First-principles data

## LuMoO4(IO3) [P-1]
r²SCAN+D4 results
crystal density: 5.55 g/cm³

## Sr2Fe3O3S2 [Pbam]
r²SCAN results
crystal density: 5.08 g/cm³
energy above the lowest-energy combination of other phases: 75 meV/atom
energy of cohesion: 4.97 eV/atom

## CrOF2 [Cc]
r²SCAN+U results
crystal density: 4.05 g/cm³
energy above the lowest-energy combination of other phases: 108 meV/atom

## Ca(ClO4)2·4H2O [Fddd]
r²SCAN+D3 results
crystal density: 2.08 g/cm³
energy above the lowest-energy combination of other phases: 47 meV/atom
measured: Ca(ClO4)2(H2O)4 (P-1): density = 2.1 g/cm³

## NaYZrS4 [P2/m]
r²SCAN results
crystal density: 3.25 g/cm³
energy above the lowest-energy combination of other phases: 45 meV/atom
energy of cohesion: 5.19 eV/atom

## Cr3VO8 [Immm]
r²SCAN+U results
crystal density: 4.82 g/cm³
energy above the lowest-energy combination of other phases: 29 meV/atom
total DOS at the Fermi energy: 0.19 per eV per atom

## HgCrF6 [R-3]
r²SCAN+U results
crystal density: 5.63 g/cm³

## CrTh(PO4)2 [P-1]
r²SCAN+U results
crystal density: 5.69 g/cm³
energy above the lowest-energy combination of other phases: 30 meV/atom

## Ni2Al2Si [P3m1]
GGA-PBEsol results
crystal density: 5.14 g/cm³
total DOS at the Fermi energy: 0.21 per eV per atom

## TlVCl3 [P63/mmc]
r²SCAN results
crystal density: 4.81 g/cm³
energy above the lowest-energy combination of other phases: -31 meV/atom
energy of cohesion: 3.66 eV/atom

## BaNi2As4 [I4/mmm]
r²SCAN results
crystal density: 6.24 g/cm³
energy above the lowest-energy combination of other phases: 61 meV/atom
energy of cohesion: 3.80 eV/atom
total DOS at the Fermi energy: 0.39 per eV per atom

## Li4Mo5O10 [P-1]
r²SCAN+U results
crystal density: 5.62 g/cm³
energy above the lowest-energy combination of other phases: 1 meV/atom

## AgScSe2 [P212121]
r²SCAN+rVV10 results
crystal density: 5.88 g/cm³
energy above the lowest-energy combination of other phases: 22 meV/atom
energy of cohesion: 4.46 eV/atom
measured: density = 5.33 g/cm³ (orthorhombic, AgErSe2 type, X-ray density)

## Cs5Na4Ce3F18 [P1]
r²SCAN+U results
crystal density: 4.35 g/cm³
energy above the lowest-energy combination of other phases: 34 meV/atom

## chromium(III) oxyhydroxide (CrO2H) [Pnnm]
r²SCAN results
crystal density: 4.62 g/cm³
energy above the lowest-energy combination of other phases: 11 meV/atom
energy of cohesion: 4.80 eV/atom
measured: density = 4.574 g/cm³ (guyanaite, calculated from X-ray cell)

## tetragonal thallium monosulfide [I4/mcm]
r²SCAN results
crystal density: 7.34 g/cm³
energy above the lowest-energy combination of other phases: 11 meV/atom
energy of cohesion: 2.84 eV/atom
measured: density = 7.62 g/cm³ (tetragonal)

## KAgF2 [R-3m]
r²SCAN results
crystal density: 4.64 g/cm³
energy of cohesion: 3.39 eV/atom

## HgMo2F6 [Fm-3m]
r²SCAN+U results
crystal density: 5.75 g/cm³
energy above the lowest-energy combination of other phases: 146 meV/atom

## UAlSi [I-4m2]
r²SCAN results
crystal density: 7.88 g/cm³
energy above the lowest-energy combination of other phases: 14 meV/atom
energy of cohesion: 4.92 eV/atom
total DOS at the Fermi energy: 0.31 per eV per atom

## B1 cerium monophosphide
r²SCAN results
crystal density: 5.46 g/cm³
energy above the lowest-energy combination of other phases: -293 meV/atom
energy of cohesion: 5.45 eV/atom
total DOS at the Fermi energy: 1.12 per eV per atom
measured: density = 5.56 g/cm³ (X-ray)

## CdB2O4 [Pc]
r²SCAN results
crystal density: 5.04 g/cm³
energy of cohesion: 5.73 eV/atom

## lanthanum trichloride (LaCl3) [P63/mmc]
r²SCAN results
crystal density: 4.14 g/cm³
energy above the lowest-energy combination of other phases: 154 meV/atom
energy of cohesion: 4.60 eV/atom
measured: LaCl3 (P63/m): density = 3.86 g/cm³ (single crystal), cohesive energy = 4.84 eV per atom (heats of formation)

## cubic dipotassium hexafluoromanganate
r²SCAN results
crystal density: 3.07 g/cm³
energy above the lowest-energy combination of other phases: -57 meV/atom
energy of cohesion: 4.14 eV/atom
measured: density = 2.891 g/cm³ (cubic, K2PtCl6 type, X-ray diffraction)

## Lu2HfOs5Si2 [P4/mbm], no spin
GGA-PBE results
crystal density: 15.38 g/cm³
energy of cohesion: 7.07 eV/atom
total DOS at the Fermi energy: 0.66 per eV per atom

## germanium monoarsenide (GeAs) [P3m1]
r²SCAN+D4 results
crystal density: 5.18 g/cm³
energy above the lowest-energy combination of other phases: 174 meV/atom
total DOS at the Fermi energy: 0.31 per eV per atom
measured: GeAs (tetragonal high-pressure phase (distorted NaCl), quenched, I4mm): density = 6.1 g/cm³ (X-ray density)

## KCo2Se2 [I4/mmm]
GGA-PBE results
crystal density: 5.19 g/cm³
energy of cohesion: 3.70 eV/atom
total DOS at the Fermi energy: 0.74 per eV per atom

## Zr15O2 [P-3]
GGA-PBEsol results
crystal density: 6.79 g/cm³
total DOS at the Fermi energy: 1.02 per eV per atom

## Cu2GaAlSe4 [P2221]
r²SCAN+rVV10 results
crystal density: 5.23 g/cm³
energy above the lowest-energy combination of other phases: 1 meV/atom
energy of cohesion: 3.88 eV/atom

## CrRuIrGe [F-43m]
GGA-PBE results
crystal density: 12.47 g/cm³
energy above the lowest-energy combination of other phases: 136 meV/atom
energy of cohesion: 5.61 eV/atom
total DOS at the Fermi energy: 1.01 per eV per atom

## Ba2NiTaO6 [Fm-3m]
r²SCAN+U results
crystal density: 7.73 g/cm³
energy above the lowest-energy combination of other phases: 68 meV/atom
total DOS at the Fermi energy: 0.17 per eV per atom

## Sc3Nb2N6 [C2/m]
r²SCAN results
crystal density: 5.23 g/cm³
energy above the lowest-energy combination of other phases: 112 meV/atom
energy of cohesion: 6.53 eV/atom
total DOS at the Fermi energy: 0.24 per eV per atom

## Ta2FeCAs [Cmcm]
r²SCAN results
crystal density: 12.19 g/cm³
energy of cohesion: 6.62 eV/atom
total DOS at the Fermi energy: 0.531 per eV per atom